Relaxed structures from a DFT study of interstitial H near the interface of orthorhombic HfO2(100) on amorphous SiO2

They can include metastable forms and reference structures, such as a clean host or a free molecule. Learned potentials proposed many of the starting structures, and made any amorphous part.

A periodic cell (HHf50O174Si37, charge +1), relaxed in r2SCAN:
262
Lattice="11.2608 0 0 0.0512 11.2991 0 0 0 25.829" pbc="T T T"
O 9.603 8.087 0.049
O 6.639 1.179 0.071
O 11.213 10.253 0.068
O 2.823 6.057 0.201
O 4.867 7.681 0.212
O 9.257 1.994 0.258
O 7.165 8.838 0.257
O 4.828 4.181 0.427
O 0.276 6.808 0.369
H 8.985 10.044 0.425
O 2.483 10.959 0.384
Hf 2.429 1.873 0.93
Hf 9.056 4.154 0.935
Hf 1.053 4.969 0.925
Hf 3.501 9.298 1.102
Hf 6.639 10.744 1.112
O 8.751 10.716 1.095
Hf 11.236 8.607 1.246
Hf 5.87 2.837 1.335
Hf 4.585 5.912 1.298
Hf 10.463 0.709 1.35
Hf 8.162 7.405 1.44
O 4.247 1.594 1.768
O 10.852 3.668 1.811
O 6.519 6.241 1.9
O 1.823 8.473 1.936
O 5.252 10.048 2.336
O 0.953 1.086 2.421
O 7.656 3.337 2.403
O 2.01 3.405 2.416
O 8.833 5.603 2.571
O 4.125 7.876 2.645
O 9.875 7.898 2.602
O 6.51 0.958 2.653
O 3.227 5.57 2.693
O 10.816 10.262 2.672
O 0.72 6.094 2.94
O 9.722 1.599 3.039
O 5.288 3.979 3.045
O 7.485 8.753 2.951
O 2.996 10.684 3.036
Hf 4.596 0.511 3.587
Hf 0.265 2.83 3.592
Hf 2.409 7.283 3.643
Hf 7.021 5.09 3.656
Hf 5.627 8.555 3.938
Hf 9.241 9.569 3.862
Hf 7.913 1.809 3.994
Hf 3.415 4.048 4.022
Hf 10.278 6.237 4.023
Hf 1.223 10.818 3.965
O 3.474 1.948 4.437
O 10.283 4.189 4.491
O 5.807 6.513 4.481
O 1.189 8.729 4.483
O 8.09 11.061 4.484
O 0.476 1.264 4.986
O 7.257 3.547 5.047
O 5.05 10.3 4.983
O 2.724 5.795 5.13
O 9.534 8.021 5.099
O 1.654 3.517 5.199
O 8.428 5.784 5.202
O 3.91 8.048 5.226
O 6.136 1.282 5.256
O 10.674 10.302 5.292
O 6.96 8.791 5.638
O 9.113 2.002 5.734
O 4.645 4.242 5.719
O 0.171 6.476 5.728
O 2.425 11.02 5.696
Hf 2.281 1.771 6.256
Hf 9.055 4.052 6.288
Hf 4.54 6.32 6.276
Hf 0.083 8.565 6.304
Hf 6.818 10.852 6.253
Hf 10.303 0.619 6.611
Hf 5.824 2.853 6.645
Hf 8.063 7.37 6.613
Hf 3.63 9.637 6.598
Hf 1.356 5.087 6.668
O 4.101 1.7 7.15
O 6.383 6.178 7.103
O 1.921 8.495 7.119
O 8.63 10.755 7.139
O 10.886 3.93 7.151
O 0.823 1.111 7.571
O 9.855 7.901 7.641
O 5.395 10.185 7.612
O 7.601 3.403 7.695
O 3.148 5.618 7.691
O 8.735 5.638 7.822
O 4.262 7.927 7.825
O 10.987 10.151 7.817
O 6.495 1.134 7.914
O 1.979 3.351 7.904
O 0.759 6.219 8.341
O 7.484 8.499 8.321
O 9.727 1.71 8.408
O 5.229 3.895 8.413
O 3.06 10.752 8.354
Hf 4.721 0.624 8.93
Hf 0.177 2.852 8.932
Hf 6.91 5.168 8.904
Hf 2.502 7.381 8.876
Hf 9.179 9.682 8.868
Hf 1.215 10.764 9.142
Hf 10.16 6.375 9.179
Hf 7.888 1.894 9.331
Hf 3.406 4.002 9.34
Hf 5.67 8.647 9.279
O 1.196 8.705 9.636
O 5.658 6.545 9.666
O 10.262 4.302 9.808
O 8.197 11.184 9.911
O 3.496 1.922 9.953
O 0.608 1.199 10.092
O 2.704 5.795 10.242
O 9.547 8.12 10.217
O 5.121 10.411 10.216
O 10.65 10.323 10.341
O 7.261 3.677 10.387
O 8.365 5.929 10.376
O 3.858 8.146 10.501
O 6.136 1.429 10.575
O 1.584 3.508 10.594
O 6.951 8.888 10.944
O 4.62 4.264 11.034
O 11.244 6.517 11.009
O 9.095 2.168 11.132
O 2.235 10.79 11.097
Hf 4.431 6.36 11.426
Hf 0.119 8.615 11.425
Hf 2.159 1.532 11.492
Hf 8.998 4.236 11.478
Hf 6.701 10.901 11.631
Hf 9.961 0.39 11.669
Hf 1.22 5.234 11.841
Hf 8.2 7.514 11.831
Hf 5.883 3.019 12.091
O 6.348 6.311 12.136
O 1.815 8.18 12.27
Hf 3.334 9.456 12.289
O 10.805 3.952 12.494
O 8.436 10.999 12.541
O 0.285 1.454 12.606
O 3.004 5.763 12.813
O 3.473 0.971 12.913
O 9.865 8.138 12.867
O 10.973 10.264 12.915
O 8.753 5.763 12.959
O 5.172 10.323 13.045
O 6.088 1.233 13.086
O 4.594 7.701 13.138
O 1.895 3.253 13.225
O 7.453 3.761 13.198
Si 0.281 2.848 13.405
O 7.267 8.217 13.53
O 4.532 3.383 13.563
Si 6.074 7.178 13.554
Si 4.788 0.482 13.745
O 0.793 5.814 13.76
Si 10.317 9.235 14.004
Si 7.796 5.11 14.125
O 2.713 9.827 14.15
Si 2.275 6.081 14.306
Si 3.153 3.469 14.362
O 6.454 5.954 14.595
O 0.326 8.667 14.81
O 11.015 2.673 14.871
O 9.19 9.591 15.107
O 2.877 4.84 15.159
O 2.562 7.398 15.166
Si 1.897 8.88 15.16
O 4.755 0.653 15.369
O 2.821 2.293 15.431
O 8.689 4.952 15.454
O 0.389 0.278 15.972
Si 11.023 1.742 16.195
Si 4.071 1.798 16.33
O 9.484 7.334 16.402
O 4.984 3.15 16.484
O 9.461 1.536 16.567
Si 9.194 8.924 16.602
Si 9.383 5.751 16.694
O 1.828 9.487 16.677
O 10.773 4.99 17.038
Si 0.597 10.431 17.134
O 7.433 3.081 17.208
O 0.527 2.599 17.334
O 7.769 9.136 17.399
O 10.444 9.635 17.377
Si 5.984 3.595 17.677
O 3.661 1.362 17.842
Si 8.607 2.159 17.786
Si 11 3.784 18.113
O 6.051 5.168 18.086
O 8.591 5.568 18.076
O 0.954 11.232 18.497
O 7.927 0.959 18.617
O 9.628 3.08 18.655
Si 7.039 8.905 18.86
O 5.525 2.772 18.989
Si 7.288 5.806 18.96
O 5.42 9.053 19.135
Si 4.234 1.854 19.298
O 7.263 7.373 19.273
O 0.576 4.298 19.369
O 1.176 6.89 19.681
O 9.962 0.008 19.92
Si 8.377 0.103 19.907
O 7.75 9.94 19.882
Si 0.293 10.932 19.939
O 4.734 0.567 20.116
O 0.444 9.352 20.141
O 3.252 2.663 20.329
O 3.014 8.727 20.321
O 7.423 5.055 20.381
Si 1.075 5.427 20.373
Si 4.62 8.775 20.54
Si 1.49 8.223 20.554
O 2.55 5.097 20.909
O 0.925 0.477 21.121
O 5.016 4.396 21.114
O 7.968 0.913 21.221
O 5.096 7.416 21.295
Si 3.519 3.912 21.364
Si 6.512 4.622 21.636
Si 4.67 0.173 21.686
O 0.114 5.527 21.685
O 4.989 9.892 21.661
O 1.111 7.912 22.107
O 7.123 3.26 22.227
O 3.24 0.477 22.314
Si 7.208 1.668 22.388
Si 1.669 0.688 22.518
O 5.746 1.005 22.557
O 6.413 5.76 22.794
Si 0.419 6.63 22.834
Si 5.381 7.009 22.837
O 3.372 3.681 22.974
O 1.378 2.157 23.136
O 4.01 6.709 23.635
O 1.249 10.894 23.639
O 8.094 1.454 23.738
O 10.324 6.857 23.686
O 6.113 8.204 23.691
O 1.541 6.192 23.904
Si 2.513 2.874 24.088
Si 2.759 6.973 24.658
O 3.33 1.778 24.935
Si 7.882 1.997 25.215
O 2.574 8.502 25.163
Si 5.815 8.667 25.184
Si 1.189 11.077 25.22
Si 10.109 6.506 25.263
O 1.87 3.605 25.455
O 10.602 4.835 25.493
O 5.17 10.129 25.54
O 7.398 3.498 25.594
O 0.615 1.261 25.718
O 8.578 5.963 25.809

A periodic cell (HHf50O174Si37, charge -1), relaxed in r2SCAN:
262
Lattice="11.2608 0 0 0.0512 11.2991 0 0 0 25.829" pbc="T T T"
O 9.627 7.95 0.027
O 11.157 10.192 0.041
O 6.369 1.172 0.107
O 2.846 6.001 0.158
O 4.901 7.617 0.203
O 0.32 6.736 0.328
O 7.202 8.803 0.306
O 9.262 1.904 0.399
O 4.847 4.163 0.388
O 2.44 10.906 0.389
Hf 2.393 1.823 0.944
Hf 9.037 4.04 0.904
Hf 1.06 4.934 0.96
Hf 3.561 9.294 1.085
Hf 6.839 10.767 1.113
Hf 11.253 8.546 1.196
Hf 5.891 2.82 1.311
Hf 4.596 5.865 1.288
Hf 10.404 0.569 1.442
Hf 8.188 7.352 1.422
O 4.193 1.621 1.805
O 10.85 3.672 1.846
O 6.534 6.161 1.868
O 1.861 8.402 1.889
O 8.732 10.649 1.867
O 5.381 10.044 2.345
O 0.939 1.064 2.444
O 7.665 3.332 2.449
O 2.001 3.376 2.438
O 8.848 5.58 2.582
O 4.158 7.871 2.644
O 9.903 7.882 2.566
O 6.492 1.019 2.683
O 3.187 5.555 2.655
O 11.008 10.154 2.684
O 5.271 4.012 3.04
O 0.712 6.096 2.953
O 3.039 10.643 3.01
O 9.768 1.588 3.141
O 7.506 8.498 3.081
Hf 4.625 0.503 3.551
Hf 0.247 2.821 3.599
Hf 7.028 5.091 3.633
Hf 2.416 7.284 3.604
Hf 9.223 9.641 3.711
Hf 5.643 8.554 3.937
Hf 7.912 1.801 4.005
Hf 3.416 4.034 3.997
Hf 10.252 6.263 4.005
Hf 1.271 10.816 3.961
O 3.482 1.927 4.457
O 10.289 4.197 4.523
O 5.781 6.483 4.487
O 1.246 8.728 4.503
O 8.053 11.038 4.547
O 0.507 1.262 5.013
O 5.043 10.308 4.999
O 7.258 3.547 5.062
O 2.732 5.787 5.11
O 9.529 8.05 5.067
O 1.661 3.515 5.215
O 8.422 5.791 5.208
O 3.913 8.041 5.236
O 10.667 10.321 5.249
O 6.138 1.288 5.288
O 4.634 4.224 5.73
O 0.164 6.486 5.734
O 6.898 8.777 5.712
O 2.441 11.015 5.722
O 9.112 2.004 5.769
Hf 2.294 1.772 6.248
Hf 4.55 6.31 6.248
Hf 0.067 8.58 6.246
Hf 9.061 4.058 6.274
Hf 6.816 10.845 6.257
Hf 10.318 0.61 6.584
Hf 5.829 2.856 6.639
Hf 1.354 5.093 6.638
Hf 8.079 7.386 6.576
Hf 3.638 9.622 6.586
O 6.388 6.18 7.108
O 1.908 8.497 7.127
O 4.106 1.709 7.178
O 10.889 3.934 7.163
O 8.63 10.767 7.165
O 0.822 1.115 7.578
O 9.858 7.915 7.637
O 5.386 10.188 7.641
O 7.603 3.41 7.71
O 3.14 5.62 7.682
O 8.743 5.646 7.819
O 4.263 7.924 7.837
O 10.993 10.153 7.797
O 6.496 1.135 7.941
O 1.982 3.353 7.913
O 0.759 6.213 8.348
O 7.494 8.501 8.346
O 9.732 1.712 8.429
O 5.231 3.914 8.424
O 3.062 10.755 8.369
Hf 2.492 7.385 8.849
Hf 4.715 0.624 8.927
Hf 0.175 2.857 8.919
Hf 6.913 5.184 8.883
Hf 9.184 9.687 8.851
Hf 1.212 10.771 9.119
Hf 10.162 6.388 9.159
Hf 7.891 1.905 9.32
Hf 3.405 4.014 9.319
Hf 5.67 8.657 9.269
O 1.2 8.711 9.643
O 5.659 6.555 9.675
O 10.262 4.311 9.81
O 8.219 11.195 9.943
O 3.505 1.933 9.967
O 0.62 1.202 10.088
O 2.708 5.801 10.24
O 9.552 8.127 10.221
O 5.123 10.417 10.236
O 10.656 10.328 10.328
O 7.258 3.688 10.391
O 8.364 5.942 10.371
O 3.855 8.155 10.515
O 6.143 1.437 10.592
O 1.581 3.516 10.6
O 4.616 4.272 11.042
O 11.247 6.528 11.007
O 6.949 8.899 10.961
O 9.092 2.184 11.142
O 2.24 10.795 11.1
Hf 4.434 6.367 11.417
Hf 0.121 8.625 11.41
Hf 2.158 1.538 11.48
Hf 8.999 4.248 11.462
Hf 9.941 0.397 11.644
Hf 6.703 10.911 11.635
Hf 1.222 5.242 11.824
Hf 8.199 7.523 11.817
Hf 5.882 3.026 12.074
O 6.353 6.316 12.139
O 1.809 8.196 12.286
Hf 3.335 9.461 12.269
O 10.802 3.968 12.488
O 0.273 1.462 12.593
O 8.436 11.016 12.562
O 2.998 5.776 12.809
O 3.461 0.984 12.924
O 9.862 8.148 12.864
O 10.971 10.279 12.9
O 8.754 5.771 12.954
O 6.079 1.244 13.099
O 4.596 7.701 13.147
O 5.164 10.331 13.052
O 1.887 3.259 13.229
O 7.447 3.765 13.2
Si 0.273 2.856 13.386
O 7.273 8.218 13.54
O 4.53 3.392 13.567
Si 6.077 7.183 13.551
Si 4.777 0.49 13.743
O 0.786 5.823 13.755
Si 10.311 9.255 13.985
Si 7.793 5.116 14.111
O 2.716 9.836 14.152
Si 2.267 6.094 14.296
Si 3.149 3.482 14.354
O 6.455 5.959 14.597
O 0.311 8.695 14.812
O 10.992 2.683 14.851
O 9.182 9.618 15.088
O 2.872 4.855 15.154
O 2.539 7.408 15.172
Si 1.887 8.898 15.152
O 4.741 0.653 15.374
O 2.819 2.313 15.438
O 8.69 4.961 15.443
O 0.381 0.294 15.955
Si 11.021 1.761 16.175
Si 4.066 1.805 16.329
O 9.458 7.359 16.395
O 5 3.144 16.477
O 9.467 1.553 16.577
Si 9.172 8.953 16.58
Si 9.377 5.771 16.675
O 1.81 9.506 16.676
O 10.776 5.027 17.023
Si 0.576 10.451 17.124
O 7.445 3.089 17.23
O 0.536 2.63 17.297
O 7.741 9.181 17.364
O 10.419 9.66 17.365
Si 5.986 3.596 17.674
O 3.657 1.381 17.846
Si 8.628 2.178 17.805
Si 11.023 3.816 18.088
O 6.04 5.177 18.053
O 8.586 5.572 18.054
O 0.908 11.276 18.481
O 7.964 0.979 18.643
O 9.66 3.109 18.651
Si 7.023 8.936 18.831
Si 7.274 5.826 18.923
O 5.521 2.785 18.99
O 5.411 9.087 19.142
O 7.245 7.396 19.198
Si 4.231 1.866 19.308
O 0.632 4.326 19.32
O 1.242 6.902 19.671
Si 8.378 0.106 19.937
O 7.763 9.939 19.858
Si 0.298 10.938 19.942
O 10.013 11.293 19.98
O 4.723 0.575 20.12
O 0.487 9.357 20.08
O 3.256 2.674 20.34
O 7.404 5.103 20.347
Si 1.112 5.438 20.357
O 3.041 8.744 20.392
Si 1.509 8.233 20.566
Si 4.653 8.805 20.577
O 2.57 5.097 20.923
O 0.947 0.465 21.12
O 5.018 4.405 21.132
O 7.917 0.885 21.24
O 5.162 7.45 21.307
Si 3.528 3.909 21.397
Si 6.526 4.642 21.619
O 0.122 5.527 21.638
Si 4.675 0.205 21.704
O 5.047 9.931 21.677
O 7.171 3.281 22.133
O 1.047 7.927 22.091
O 3.23 0.451 22.317
Si 7.207 1.706 22.41
Si 1.662 0.671 22.541
O 5.712 1.096 22.554
O 6.454 5.768 22.782
Si 0.418 6.607 22.821
Si 5.428 7.022 22.856
O 3.369 3.656 22.995
O 1.368 2.15 23.13
O 4.041 6.697 23.604
O 1.225 10.882 23.647
O 8.087 1.525 23.726
O 10.323 6.754 23.674
O 6.165 8.191 23.722
O 1.586 6.182 23.836
Si 2.501 2.843 24.111
Si 2.789 6.943 24.644
O 3.287 1.714 24.931
O 2.608 8.47 25.141
Si 5.857 8.643 25.228
Si 1.134 11.046 25.239
Si 7.883 1.61 25.32
Si 10.112 6.4 25.261
H 8.18 0.01 25.449
O 1.867 3.565 25.475
O 10.618 4.755 25.492
O 5.168 10.068 25.559
O 7.437 3.254 25.66
O 0.563 1.21 25.756
O 8.565 5.855 25.794

A periodic cell (HHf50O174Si37, net moment 1 μB), relaxed in r2SCAN:
262
Lattice="11.2608 0 0 0.0512 11.2991 0 0 0 25.829" pbc="T T T"
O 9.619 7.985 0.011
O 11.145 10.226 0.029
O 6.667 1.1 0.124
O 2.845 6.015 0.171
O 4.893 7.64 0.212
O 9.242 1.903 0.302
O 0.312 6.763 0.332
O 7.193 8.813 0.294
O 4.828 4.139 0.423
O 2.43 10.92 0.386
Hf 2.388 1.842 0.942
Hf 9.056 4.115 0.953
Hf 1.066 4.953 0.95
Hf 3.526 9.297 1.09
Hf 11.238 8.579 1.186
Hf 6.794 10.702 1.222
Hf 4.596 5.875 1.286
Hf 10.406 0.611 1.433
Hf 5.859 2.794 1.353
Hf 8.183 7.373 1.416
O 4.209 1.588 1.777
O 10.849 3.676 1.836
O 8.734 10.691 1.756
O 6.536 6.173 1.87
O 1.837 8.415 1.893
O 0.937 1.085 2.445
O 7.659 3.316 2.418
O 2.005 3.392 2.429
O 5.323 10.046 2.384
O 8.847 5.581 2.574
O 4.139 7.878 2.644
O 9.89 7.894 2.557
O 6.457 1.01 2.708
O 3.213 5.562 2.67
O 10.982 10.189 2.668
O 0.713 6.092 2.948
O 5.28 3.973 3.043
O 7.479 8.591 3.021
O 3.012 10.658 3.015
O 9.753 1.609 3.116
Hf 4.59 0.504 3.592
Hf 0.253 2.834 3.607
Hf 7.019 5.089 3.642
Hf 2.406 7.29 3.613
Hf 9.227 9.651 3.711
Hf 7.905 1.802 4.011
Hf 3.408 4.048 4.015
Hf 10.258 6.271 4.014
Hf 5.624 8.549 3.956
Hf 1.252 10.829 3.971
O 3.465 1.945 4.45
O 10.283 4.207 4.513
O 5.781 6.484 4.476
O 1.229 8.738 4.496
O 8.046 11.043 4.522
O 0.493 1.277 5.013
O 9.515 8.068 5.05
O 5.03 10.308 5.009
O 7.254 3.55 5.051
O 2.72 5.797 5.117
O 1.655 3.526 5.211
O 8.419 5.798 5.197
O 3.907 8.042 5.238
O 10.659 10.332 5.245
O 6.132 1.287 5.296
O 4.633 4.234 5.725
O 0.153 6.497 5.729
O 6.895 8.778 5.693
O 2.436 11.029 5.716
O 9.105 2.008 5.757
Hf 2.281 1.783 6.263
Hf 9.054 4.064 6.279
Hf 4.539 6.316 6.266
Hf 0.058 8.592 6.254
Hf 6.808 10.846 6.266
Hf 10.307 0.621 6.596
Hf 5.821 2.858 6.65
Hf 8.071 7.39 6.582
Hf 3.624 9.63 6.6
Hf 1.344 5.102 6.651
O 6.383 6.185 7.102
O 1.898 8.502 7.123
O 4.097 1.714 7.174
O 10.881 3.937 7.157
O 8.624 10.769 7.154
O 0.818 1.119 7.58
O 9.851 7.918 7.628
O 5.381 10.19 7.64
O 7.597 3.412 7.703
O 3.134 5.624 7.683
O 8.736 5.651 7.815
O 4.253 7.928 7.836
O 10.984 10.16 7.798
O 6.488 1.139 7.94
O 1.972 3.361 7.91
O 0.752 6.219 8.345
O 7.485 8.507 8.334
O 9.724 1.717 8.421
O 5.224 3.917 8.421
O 3.054 10.758 8.367
Hf 4.711 0.627 8.936
Hf 0.169 2.861 8.927
Hf 6.908 5.186 8.89
Hf 2.486 7.389 8.86
Hf 9.175 9.691 8.857
Hf 1.205 10.774 9.129
Hf 10.154 6.39 9.165
Hf 7.885 1.906 9.327
Hf 3.399 4.013 9.33
Hf 5.665 8.658 9.276
O 1.191 8.716 9.639
O 5.655 6.557 9.671
O 10.255 4.315 9.808
O 8.205 11.195 9.931
O 3.495 1.935 9.963
O 0.607 1.207 10.092
O 2.701 5.803 10.239
O 9.545 8.13 10.216
O 5.112 10.418 10.237
O 10.648 10.332 10.332
O 7.254 3.69 10.389
O 8.36 5.943 10.372
O 3.851 8.155 10.508
O 6.135 1.439 10.59
O 1.576 3.518 10.599
O 4.612 4.273 11.04
O 11.241 6.53 11.006
O 6.946 8.9 10.954
O 9.089 2.183 11.139
O 2.233 10.8 11.099
Hf 4.429 6.369 11.42
Hf 0.116 8.627 11.417
Hf 2.153 1.54 11.488
Hf 8.993 4.249 11.47
Hf 6.698 10.913 11.638
Hf 9.945 0.399 11.655
Hf 1.215 5.245 11.831
Hf 8.195 7.524 11.822
Hf 5.878 3.029 12.084
O 6.347 6.318 12.137
O 1.808 8.196 12.277
Hf 3.334 9.465 12.273
O 10.799 3.967 12.491
O 0.273 1.464 12.6
O 8.432 11.015 12.556
O 2.996 5.776 12.809
O 3.463 0.986 12.921
O 9.859 8.149 12.864
O 10.966 10.278 12.907
O 8.75 5.774 12.958
O 6.079 1.246 13.098
O 4.592 7.706 13.141
O 5.164 10.334 13.053
O 1.886 3.261 13.23
O 7.447 3.769 13.2
Si 0.272 2.859 13.394
O 7.266 8.224 13.534
O 4.528 3.396 13.569
Si 6.072 7.185 13.552
Si 4.778 0.493 13.747
O 0.785 5.826 13.757
Si 10.31 9.25 13.994
Si 7.792 5.119 14.119
O 2.713 9.839 14.146
Si 2.267 6.095 14.298
Si 3.147 3.483 14.359
O 6.453 5.964 14.597
O 0.316 8.689 14.81
O 10.997 2.683 14.859
O 9.182 9.602 15.101
O 2.871 4.856 15.156
O 2.548 7.41 15.165
Si 1.891 8.896 15.15
O 4.745 0.661 15.375
O 2.822 2.315 15.44
O 8.686 4.958 15.451
O 0.381 0.286 15.955
Si 11.022 1.753 16.18
Si 4.069 1.81 16.334
O 9.479 7.343 16.403
O 5 3.151 16.494
O 9.467 1.548 16.577
Si 9.188 8.935 16.594
Si 9.382 5.758 16.688
O 1.821 9.502 16.672
O 10.778 5.006 17.03
Si 0.587 10.444 17.123
O 7.447 3.087 17.239
O 0.54 2.612 17.307
O 7.763 9.147 17.393
O 10.434 9.649 17.372
Si 5.991 3.593 17.692
O 3.655 1.379 17.848
Si 8.63 2.171 17.807
Si 11.028 3.798 18.097
O 6.052 5.168 18.097
O 8.594 5.567 18.071
O 0.931 11.263 18.481
O 7.962 0.968 18.642
O 9.663 3.093 18.661
Si 7.044 8.91 18.858
O 5.529 2.766 19.002
Si 7.295 5.808 18.96
O 5.428 9.057 19.147
Si 4.232 1.855 19.308
O 0.64 4.306 19.33
O 7.273 7.377 19.262
O 1.232 6.891 19.67
Si 8.392 0.098 19.928
O 7.763 9.938 19.88
Si 0.311 10.933 19.936
O 10.025 11.287 19.964
O 4.715 0.557 20.116
O 0.489 9.352 20.096
O 3.265 2.665 20.349
O 7.434 5.062 20.38
Si 1.125 5.425 20.355
O 3.043 8.727 20.371
Si 1.513 8.221 20.558
Si 4.653 8.783 20.569
O 2.596 5.101 20.909
O 0.954 0.47 21.114
O 7.962 0.897 21.24
O 5.046 4.374 21.156
O 5.152 7.429 21.313
Si 3.541 3.907 21.394
O 0.147 5.507 21.648
Si 4.67 0.183 21.695
Si 6.546 4.626 21.653
O 5.034 9.91 21.676
O 1.072 7.913 22.091
O 7.183 3.269 22.226
O 3.239 0.452 22.331
Si 7.214 1.678 22.401
Si 1.668 0.678 22.532
O 5.73 1.06 22.543
O 6.461 5.769 22.802
Si 0.43 6.601 22.817
Si 5.425 7.018 22.861
O 3.37 3.669 22.996
O 1.375 2.154 23.13
O 4.045 6.69 23.623
O 1.22 10.894 23.642
O 10.33 6.766 23.666
O 6.144 8.209 23.722
O 8.082 1.442 23.751
O 1.581 6.18 23.856
Si 2.504 2.854 24.106
Si 2.786 6.949 24.646
O 3.299 1.735 24.938
H 8.571 10.446 24.901
O 2.606 8.477 25.144
Si 5.836 8.667 25.223
Si 1.13 11.07 25.229
Si 7.881 1.933 25.25
Si 10.12 6.433 25.253
O 1.864 3.578 25.47
O 10.615 4.779 25.501
O 7.395 3.434 25.614
O 5.175 10.1 25.595
O 0.567 1.237 25.752
O 8.578 5.887 25.803
